HfZr2N3 (Immm) by r2SCAN → mean density of states in a window of roughly ±0.4 eV centred on EF 0.308 states/eV per atom
AlB2-type MnB2, Cl incorporated on the B sublattice, on 1 of 16 sublattice sites by PET-OMat-S (machine-learned potential) → substitution energy 5.02 eV
Cd2Zn3S3Te2(11-20) surface (R3m), film 8.2 angstroms in thickness by PBEsol → electron affinity 3.85 eV
B2 ZrRu by r2SCAN → mean density of states in a window of roughly ±0.4 eV centred on EF 0.301 states/eV per atom
HgZn2S2Se(100) surface (Imm2), film 7.9 angstroms in thickness by PBEsol → ionization potential 5.75 eV
Mg3ZnO4 (Pmm2), In substituting for Zn, under +0.75% of biaxial strain in the (010) plane ({0001} on the underlying hexagonal axes), 1 in 4 by PBEsol → a 3.518 Å, cell length b 4.292 Å, length of lattice vector c 6.070 Å, average bond length at the dopant site (5 nearest neighbors) 2.147 Å, relative change in mean atomic volume 2.005 %
HfNi2Si2(100) surface (I4/mmm), film 5.6 angstroms in thickness by PBE → mean density of states in a window of roughly ±0.2 eV centred on EF 0.773 states/eV per atom
HfZr2S6(10-10) surface (P-3m1), film 8.1 angstroms in thickness by SCAN → electron affinity 5.21 eV